formula & symmetry & case & functional & remark & result \\
\hline
AbC–BaaB-stacked antiparallel van der Waals heterobilayer of GaSe-type AlS on HfS$_{2}$ & - & sites lettered from the bottom, anions in capitals, strained to a common lattice & optB86b-vdW & not checked against measurements & energy relative to AbC AccA stacking 11.84 meV per unit cell; d$_{int}$ (distance between the layers' facing atomic planes) 3.130 Å; electrostatic potential difference (vacuum above minus vacuum below) 6.2 mV; ω$_{shear}$ (rigid layers) 14.8 cm⁻¹; interlayer breathing frequency ω$_{LB}$ in the rigid-layer model 36.2 cm⁻¹ \\
single Cr atom on suspended pristine single-layer 1H-WSe$_{2}$, 6% biaxial tension applied & - & at its deepest site & r²SCAN+rVV10 & - & d$_{⊥}$ from the sheet mid-plane 0.00 Å; net Bader charge of Cr 0.81 e; Hirshfeld-partitioned spin magnetization on Cr 1.50 Bohr magnetons; total magnetic moment 2 Bohr magnetons; nearest-neighbour Cr–W distance 2.42 Å; nearest-neighbour Cr–Se distance 2.53 Å \\
NiAl & Pm-3m & random distribution of Cu on the Ni sublattice, 6.1 per 100 lattice sites, or 12% of the Ni sites & LDA on PBEsol geometries & - & g(E$_{F}$), electronic density of states per atom at the Fermi level 0.36 states/(eV atom) \\
Zn_Al defect near the interface between amorphous Al$_{2}$O$_{3}$ and the amorphous InGaZnO$_{4}$ beneath it & - & 0.0 Å into the amorphous InGaZnO4 from interface 1, at a site bonded to 5 O & TASK & one site in one model; involves a charge at which the stack's own anions bond to each other; the same calculation in HSE06 missed its lab check & U_eff = E(q+1) + E(q−1) − 2E(q) at q = 0 -0.03 eV \\
Ge(100)-2×1 surface saturated with H–Ge–Ge–OH dimers, all oriented the same way within a row & - & N atom (in C11H24HfN3; bonded to H, 2 C and Hf; donating an H bond to O) of reacted HfCp(NMe2)3 (turned into C11H24HfN3 (with H from the slab, on O)), coverage 0.78 per nm² & r²SCAN ΔSCF on r²SCAN+rVV10 geometries & its lab check passed, but had no case like this; other products may be lower & E$_{B}$(N 1s) (adsorbate-free surface E$_{vac}$ = 0, calibrated to one experimental line) 404.26 eV \\
Si & - & ruthenium in an interstitial position (Ru$_\text{i}$), net spin 1 μB at charge +1 and 2 μB at charge 0 & DD-r²SCAN & such barriers missed their lab check, and real ones can be far lower & Marcus barrier for valence-band hole capture by the 0 charge state 0.02 eV \\
cubic rocksalt (B1) GaN with zinc and tin substituting 25% and 25% of the cations, respectively & - & stress-free, one quasi-random Ga24Zn12Sn12N48 cell & r²SCAN+rVV10 & the same calculation in HSE06 missed its lab check & computed energy gap (counting any defect levels) 1.17 eV \\
Pt(111)/wz-Al$_{0.67}$Sc$_{0.33}$N(0001)/Pt(111) heterostructure under short-circuit conditions & - & 8 cation planes thick, ordered alloy with zigzag chains of the rarer cation, fcc Pt strained to fit the film, abrupt single-domain model, with Nb in place of the metal of the electrode's first plane at its top interface & PBEsol on r²SCAN+rVV10 geometries & not checked against measurements; an electrode reconstructed & Δ[(φ$_{n}$,top + φ$_{n}$,bottom)/2] between polarization states (up − down) 0.17 eV; energy per unit area for upward polarization relative to downward 2.62 J/m² \\
SiO$_{2}$ (amorphous, free surface OH: 1.4 nm⁻²) & - & etch step (*O)2Si(OH)2 + H2O(g) → (*O)Si(OH)3 + *OH (H2O breaking the Si-O back bond; once the site has reacted with 1 H2O), at the Si that starts bonded to O at 1.61, O at 1.63, O at 1.63 and O at 1.64 Å, whose 1.61 Å bond breaks, 1.45 nm² cell & HSE06-D3(BJ)//r²SCAN+rVV10 & not checked against measurements; one patch of a glass that a learned potential made; one site of one small amorphous model; the surface is metastable, as it has a lower form & ΔE$_{ads}$ prior to reaction (< 0 when bound) -0.69 eV; E(product) − E(separated reactants) -0.37 eV; ΔE$_{r}$ for the best of the sites examined (separated reactants to product) -0.68 eV \\
magnesium-doped HfO$_{2}$ in the polar Pca2_1 phase, Mg on 6.25% of cation sites with compensating V_O on 3.12% of O sites & - & (111) film at -2% biaxial strain, one quasi-random Hf30Mg2O62 cell, uniform polarization reversal with oxygen crossing the cation planes, through Pbcm & HSE06 on r²SCAN+rVV10 geometries & not checked against measurements & polarization switching barrier 174.4 meV per formula unit \\
reaction PH* → H* + P* on Al/Cu-terminated θ-CuAl2(101) & - & - & RPBE//rev-vdW-DF2 & - & reaction barrier measured from the adsorbed reactant 0.53 eV \\
dissociation of adsorbed SiCl$_{3}$OC(CH$_{3}$)(CHC(CH$_{3}$)(O)) into adsorbed acetylacetonate (acac) and adsorbed SiCl$_{3}$ on the Co/Si-terminated (110) surface of CoSi$_{2}$ & - & acac: acetylacetonate & harmonic transition-state theory on rev-vdW-DF2 & this method missed its lab check on barriers; a lower, chelated state may have been missed; only an estimate, as no saddle converged & log10 of the forward rate constant in s⁻¹ at 200 °C 6.9; log10 of the forward rate constant in s⁻¹ at 300 °C 7.8; log10 of the forward rate constant in s⁻¹ at 400 °C 8.5 \\